DFT results

Formula	Symmetry	Theory	Atomic volume [Å3/atom]
Fe2Ni7	P-31m	DFT-PBEsol	11
In2N2ScY5	I4/mmm	PET-MAD-S 1.6 (machine-learned potential)	22
AlCu2GaTe4	Fmm2	DFT-r2SCAN	27
RuV2	Cmcm	DFT-PBEsol	13
ScAl2In3N6	P31m	DFT-PBEsol	13
Zr6Co4AgAu	I4/mmm	DFT-PBEsol	17
BiCuF2S	Cmcm	mBEEF	19
GeO6Si2	C222	rigid-ion Morse (force field)	15